Calculated properties

Formula & Symmetry & System & Method & Remark & Result \\
\hline
[Mn(C$_{4}$H$_{4}$O$_{6}$)(H$_{2}$O)$_{4}$]+ (solvent: water) & - & octahedral, quintet, ligand bound by 1 alcohol O and 1 carboxyl O, protonated at alcohol O and carboxyl O; ligand, in any protonation state: L-tartrate & B3LYP-D4/C-PCM with 12 explicit outer waters & - & d$_{mean}$(Mn–O_alc) 1.845 Å; average Mn–O(carboxyl) bond length 1.920 Å; average Mn–OH₂ bond length 2.145 Å; number of H-bonds donated by the solute to the outer waters 8; number of H-bonds accepted by the solute from the outer waters 4 \\
gaseous GaC13H27O2 in the saturated vapor over solid Ga2(C5H9O2)2(C4H9)4 (C5H9O2 has SMILES [O-]CC1CCCO1, C4H9 has SMILES [CH2-]C(C)C) & - & hypothetical molecular crystal isostructural with the Al analogue, space group P$\bar{1}$, 1 f.u. per primitive cell & r2SCAN-D4//rev-vdW-DF2 & the same calculation in rev-vdW-DF2 missed its lab check on differences between like compounds; melting and decomposition are ignored; this method overstates metal-organics' vapor pressures, on average over tenfold & mole fraction at the temperature giving a vapor pressure of 1 Torr 0.0030 \\
reconstructed α-cristobalite SiO$_{2}$(101) with NH$_{2}$, after adsorbing 1.2 HF per nm² & - & periodic surface cell, 1.63 nm² in area & r2SCAN+rVV10 & from a provisional projection; the surface is metastable, as it has a lower form & mean ICOHP per F-Si bond, added F with 1 Si neighbors -8.85 eV; ⟨ICOBI⟩(F–Si), added F, CN_Si = 1 0.65 \\
gaseous GaMe3(OH2) & - & name: aquatrimethylgallium & binary-encounter-Bethe (BEB) theory on G0W0 levels//ωB97X-D3(BJ) & not checked against measurements & total electron-impact ionization cross section at 10 eV 0.184 Å²; total electron-impact ionization cross section at 12 eV 0.763 Å²; total electron-impact ionization cross section at 15 eV 2.41 Å²; total electron-impact ionization cross section at 20 eV 5.97 Å²; total electron-impact ionization cross section at 30 eV 11.0 Å²; total electron-impact ionization cross section at 50 eV 15.1 Å² \\
gaseous La(iPrCp) & - & name: (isopropylcyclopentadienyl)lanthanum & binary-encounter-Bethe (BEB) theory on G0W0 levels//ωB97X-D3(BJ) & not checked against measurements; a ground state's spin is unsure; spin-contaminated & maximum total electron-impact ionization cross section 29.9 Å²; peak position of the electron-impact ionization cross section 61 eV \\
cristobalite-like GeSe$_{2}$ & I$\bar{4}$2d & Be incorporated on the Ge sublattice & HSE06 & a further charge may be stable & most positive stable charge state 0.00 e; lowest stable charge state -2 e \\
the gas-phase protolysis W(OH)Br4 + H2O → W(OH)2Br3 + HBr & - & - & transition-state theory with Eckart tunneling on ωB97M-V//ωB97X-D3(BJ) & this method missed its lab check on rates; strong spin-orbit coupling is left out & log10 of the reaction efficiency k/k$_{coll}$ at 100 °C in the high-pressure limit -5.2; log10 of the reaction efficiency k/k$_{coll}$ at 200 °C in the high-pressure limit -5.1; log10 of the reaction efficiency k/k$_{coll}$ at 300 °C in the high-pressure limit -5.0; log10 of the reaction efficiency k/k$_{coll}$ at 400 °C in the high-pressure limit -4.9 \\
hydroxyl-covered monoclinic ZrO$_{2}$($\bar{1}$11) with 4.5 bridged OH groups per nm² & - & band of the symmetric Hf-O stretch of O bonded to Hf and Zr (mixed with the Zr-O stretch of O bonded to Hf and Zr; antisymmetric Zr-O stretch of O bonded to Hf and three Zr; one mode per cell) at the reacting site after the step O-H* + O-HfCl3* → (O)2HfCl2* + HCl (earlier: HfCl4 binds at O-H and loses Cl as HCl), computational cell 1.3 nm² in area & r2SCAN+rVV10 & not checked against measurements; the product may have lower forms & IR intensity per cell from the dynamic dipole normal to the surface 5.5 km/mol \\
Mo(CO)6 adsorbed on the bare (100) facet of Cu & - & not dissociated, surface concentration 0.99E14 cm-2 & r2SCAN+rVV10 & at best metastable, as a reacted form is lower in r2SCAN+rVV10 & surface preparation energy (distortion to the adsorption geometry) 0.15 eV; E$_{def}$(adsorbate) 2.08 eV; adsorbate-surface interaction energy E$_{int}$ at the adsorbed geometry -3.14 eV; change in nonlocal dispersion energy on adsorption -0.89 eV \\
amorphous Ga-Zn oxide (Ga:Zn = 1:2) & - & O atom (bonded to 1 Ga and 2 Zn; to 1 Ga and 3 Zn without the defect; 3.84 Å from the defect) at interstitial H (charge +1; as a hydroxyl; nearest metals Ga at 2.4 Å, Zn at 2.5 Å, Zn at 2.5 Å, Zn at 2.7 Å and Zn at 2.7 Å) & HSE06 on r2SCAN geometries & such values missed their lab check; a learned potential made the glass; includes a lasting rearrangement of the glass & C_Q(¹⁷O) 3.71 MHz \\
gas-phase conversion of W(CH$_{3}$)$_{5}$(NH$_{2}$) to W(CH$_{3}$)$_{4}$(NH$_{2}$)$_{2}$ via protonolysis by NH$_{3}$ with release of CH$_{4}$ & - & - & transition-state theory with Eckart tunneling on r2SCAN-D4//ωB97X-D3(BJ) & the same calculation in ωB97M-V missed its lab check on rates & base-10 logarithm of the limiting high-pressure rate constant k$_{∞}$ in cm³ molecule⁻¹ s⁻¹ at 100 °C -21.5; base-10 logarithm of the limiting high-pressure rate constant k$_{∞}$ in cm³ molecule⁻¹ s⁻¹ at 200 °C -20.2; base-10 logarithm of the limiting high-pressure rate constant k$_{∞}$ in cm³ molecule⁻¹ s⁻¹ at 300 °C -19.3; base-10 logarithm of the limiting high-pressure rate constant k$_{∞}$ in cm³ molecule⁻¹ s⁻¹ at 400 °C -18.6 \\
bare (100)-oriented MgO surface & - & ordered monolayer of the thiol C6H6S (R-SH → RS* + H*, R = phenyl, H* on a surface anion), molecules packed at 3.25 per nm², 2 to a cell & rev-vdW-DF2 & this kind of calculation missed its lab check; protons moved, so the layer isn't quite the equation's product & film thickness from the topmost atom of the uncoated substrate to the topmost atom of the monolayer, ignoring hydrogen 5.2 Å \\
ZrSiO4 & I41/amd & interstitial Ga, in the lowest form on its migration path & r2SCAN & not checked against measurements & lowest principal value of the elastic dipole tensor for q = +3, E$_{F}$ = E$_{VBM}$ (positive = expansive) 11.7 eV; intermediate principal double-force moment of the defect (elastic dipole, positive = expansive), charge +3, Fermi level at the top of the valence band 12.0 eV; largest elastic dipole eigenvalue at charge +3, Fermi energy at the valence-band maximum (positive if the lattice expands) 21.9 eV \\
hydroxylated monoclinic HfO2(001), with 7.6 bridging OH per nm² & - & surface Hf atom (bonded to 6 O, and to N of the adsorbate; 1.1 Å below the adsorbate-free surface's top heavy atom; one of 2 alike) beside the adsorbed product of the step O-H* + Ta(NMe2)5 → O-Ta(NMe2)4* + HNMe2, coverage 0.95 per nm² & PBEsol ΔSCF on r2SCAN+rVV10 geometries & its lab check passed, but had no case like this; the product may have lower forms; less sure for a transition metal in a compound & binding energy offset of the hafnium 4f7/2 photoemission peak from the substrate's own peak -0.22 eV \\
slab model of the tetragonal ZrO$_{2}$ (101) surface (P42/nmc, free-standing, 6 cation layers) & - & bare surfaces, dopants in the second cation plane, 1 Ta_Zr and 1 N_O per 45 Å² cell, indexing cell 3.6 × 3.6 × 5.2 Å & r2SCAN+rVV10 & not checked against measurements & average change in bond vectors upon doping, cation layer 1 counted from the surface near the dopants 0.45 Å; average change in bond vectors upon doping, cation layer 2 counted from the surface near the dopants 0.39 Å; average change in bond vectors upon doping, cation layer 3 counted from the surface near the dopants 0.21 Å; average change in bond vectors upon doping, cation layer 4 counted from the surface near the dopants 0.06 Å; average change in bond vectors upon doping, cation layer 5 counted from the surface near the dopants 0.02 Å; average change in bond vectors upon doping, cation layer 6 counted from the surface near the dopants 0.01 Å \\
added fluorine atom in amorphous Ti$_{47}$N$_{33}$O$_{20}$ & - & in one cell, at the highest saddle of the easiest endless path, with nearby atoms Ti 2.01, Ti 2.16, O 2.28, Ti 2.42, Ti 2.47 Å away, without zero-point energy & r2SCAN & not checked against measurements; the glass itself settled at a saddle, which makes this unsure; a cell of the glass isn't fully settled; the settled glass's own saddles weren't calculated, which makes the barrier unsure; for H in metallic glasses such barriers are mostly above the measured ones; a learned potential made the glass & activation energy for permeation per atom relative to F$_{2}$ gas -2.58 eV \\